When TaNbO5 in Pmmm, No. 47 is calculated with SevenNet-l3i5 (machine-learned potential) (remark: doubtful: the cells may differ in a second way, such as a distortion that only some of them made, so their differences needn't come from the stated change), the energy per atom referenced to the P2/m atomic arrangement is 0.233 meV per atom.